Computed values

[DFT (r2SCAN)] ScHf3 [Imm2]: volume-specific absorption cross-section σ_abs/V of a small sphere in H₂O (400–700 nm) = 12 μm²/μm³, volume-specific absorption cross-section σ_abs/V of a small sphere in H₂O (700–1350 nm) = 5.6 μm²/μm³
[DFT (r2SCAN)] TmNi2P2 [I4/mmm, tetragonal]: volume-specific absorption cross-section σ_abs/V of a small sphere in H₂O (400–700 nm) = 16 μm²/μm³, volume-specific absorption cross-section σ_abs/V of a small sphere in H₂O (700–1350 nm) = 6.0 μm²/μm³